Computed values

We ran LAK on Sr substituting for W in hexagonal WSi2 (P6222) (1 in 9) and found that its calculated ε(lowest unoccupied) − ε(highest occupied) is 0.000 eV.

We ran r²SCAN on the (110) facet of TiWCr2N2 (P4mm, no. 99) (slab thickness = 6.2 Å) and found that its E_vac − EF is 3.96 eV.

We ran r²SCAN on the (110) facet of Heusler NbNi2Ga (Fm-3m, no. 225) (slab thickness = 4.2 Å) and found that its ⟨dNN⟩ is 2.427 Å, its film thickness (nucleus to nucleus) is 2.137 Å and its separation of the closest pair of atoms is 2.414 Å.

We ran optB88-vdW on a Co dopant on an Ir site in Cr3Ir (Pm-3n, no. 223) (Co doping level: 25%) and found that its average DOS within approximately ±0.4 eV of the Fermi level is 1.370 states/eV per atom.

We ran HSEsol on a Sn dopant on a Si site in Pd4Si (Fdd2, no. 43) (1/6 substitution) and found that its average DOS within approximately ±0.4 eV of the Fermi level is 0.328 states/eV per atom.

When As substituting for Ge in PdGeS (Pca21) (1 in 8) is calculated with r²SCAN, the lattice constant a is 5.920 Å, the b-axis lattice constant is 5.972 Å, the c-axis length is 5.891 Å, the mean dopant–neighbour distance over the 4 closest atoms is 2.430 Å and the relative change in mean atomic volume is 0.566 %.

When a film with its surfaces parallel to the (11-20) planes of V2AlC (≈7-Å-thick layer with the outermost Al substituted by In, indices in the ordered crystal's lattice basis) is calculated with HISS, the calculated energy gap is 0.00 eV.

We ran BLYP on a neutral Ca vacancy in CaNb2O6 (C2/m, no. 12) (periodic cell with 36 atoms) and found that its net μ_spin per cell is 1.999 Bohr magnetons and its maximum local spin moment is 0.209 Bohr magnetons.

When the (100) facet of Sr2GeAsSb (P-1, no. 2) (slab thickness = 13.5 Å) is calculated with rMS-RPBEl, the calculated Eg^dir is 0.869 eV.

We ran r²SCAN on Ti4Nb4Ir (I4/mmm, no. 139) and found that its enthalpy of formation is -0.24 eV per atom.

When a B dopant on a Si site in Cu2MnSiSe4 (I-42m, no. 121) (1/4 substitution) is calculated with PBEsol+DMFT, the largest persistent d-electron local moment in the paramagnet is 4.789 Bohr magnetons and the largest instantaneous d-shell magnetic moment is 4.812 Bohr magnetons.

We ran PBEsol on RhBiS (P2_13, no. 198) and found that its calculated energy gap is 0.37 eV.

When GaScAlN2P (Cm, no. 8) is calculated with PBEsol (remark: doubtful), the hole effective mass (harmonic mean over directions) is 0.476 m_e.

When Ba6Zn3InGe4 (C2, no. 5) is calculated with HSE06, the calculated energy gap is 0.00 eV.

We ran r²SCAN on a neutral Cu vacancy (next to 2 Ag, 5 Al and 5 Cu) in AgCu2Al5 (Cm) (24-atom cell) and found that its average DOS within approximately ±0.4 eV of the Fermi level is 0.287 states/eV per atom.

When Y2Ge3 (Immm) is calculated with r²SCAN, the enthalpy of formation is -0.82 eV per atom.